DFT results

Zr₄Mn₃Fe₃Ni₂ [P6̄m2, No. 187], element: Mn, temperature: 1200, vacancies: 2 by PET-OMat, by classical dynamics → Ea for Mn diffusion (2% Mn-site vacancies, uMLIP-MD) 0.67 eV